crystal	system	method	remark	¹⁷O quadrupolar coupling constant C_Q [MHz]
underdense amorphous InGaZnO4 of density 5.24 g/cm³	O atom (bonded to 2 In and 2 Zn; 3.75 Å from the defect) at interstitial H (charge +1; as a hydroxyl; nearest metals In at 2.8 Å, Zn at 2.9 Å, In at 3.0 Å, Zn at 3.0 Å and In at 3.1 Å)	LAK on r2SCAN geometries	such values missed their lab check; a learned potential made the glass; includes a lasting rearrangement of the glass	2.80